According to r2SCAN, Sc6NiSn2 (P-62m) has a position of the reflectivity dip of 620 nm and a reflectivity at the dip of 38 %. According to r2SCAN, Sr2Ni4SnSb3 (P-4m2) has a position of the reflectivity dip of 470 nm and a reflectivity at the dip of 31 %. According to r2SCAN, Ca$_2$AgSi (Fm$\bar{3}$m) has a position of the reflectivity dip of 520 nm and a reflectivity at the dip of 46 %. At the r2SCAN level, Ca5Ni2As (I4/mcm) shows a position of the reflectivity dip of 470 nm and a reflectivity at the dip of 37 %. According to r2SCAN, SrZn$_2$In$_2$ (I4/mmm) has a position of the reflectivity dip of 480 nm and a reflectivity at the dip of 53 %. At the r2SCAN level, V3MoMn4 (Pmmm) shows a position of the reflectivity dip of 620 nm and a reflectivity at the dip of 47 %. At the r2SCAN level, Y2HfPt3Si4 (P-4m2) shows a position of the reflectivity dip of 650 nm and a reflectivity at the dip of 49 %. At the r2SCAN level, NbO2 (C2/m) shows a position of the reflectivity dip of 690 nm and a reflectivity at the dip of 26 %. According to r2SCAN, SrZn$_2$ (P6$_3$/mmc) has a position of the reflectivity dip of 700 nm and a reflectivity at the dip of 61 %. At the r2SCAN level, Mg$_4$TiNb$_3$N$_8$ (R$\bar{3}$m) shows a position of the reflectivity dip of 700 nm and a reflectivity at the dip of 8 %. At the r2SCAN level, BaAg6As2 (P4/mmm) shows a position of the reflectivity dip of 420 nm and a reflectivity at the dip of 41 %. According to r2SCAN, NpPtPH (P3m1) has a position of the reflectivity dip of 520 nm and a reflectivity at the dip of 37 %.